DFT results

According to r2SCAN, a Zn atom (bonded to 4 O; 3.77 Å from the defect) at interstitial H (charge +1; as a hydroxyl; nearest metals Ga at 2.3 Å, Ga at 2.7 Å, Zn at 2.7 Å, In at 2.8 Å and Zn at 3.0 Å) in melt-quenched amorphous InGaZnO4 (quench rate 270 K/ps) (remark: not checked against measurements; a learned potential made the glass; without the cell's charged background, about 0.2 eV higher per unit of positive charge; with the core hole its sign may differ) has an initial-state Zn 1s core-level binding energy shift relative to the Zn average in the defect-free film of 0.35 eV and an initial-state chemical shift of the Zn 1s XPS binding energy from the same atom's defect-free value of 0.10 eV.